- formation of WO(NH2)(OH)Cl2 from WO2Cl2 and NH3 via gas-phase addition: CCSD(T)//ωB97X-D3(BJ) (remark: not checked against measurements; its basis overbinds saddles with such heavy atoms, so the barrier is probably too low) activation enthalpy at 298 K relative to the separated reactants on the singlet surface 75.6 kJ/mol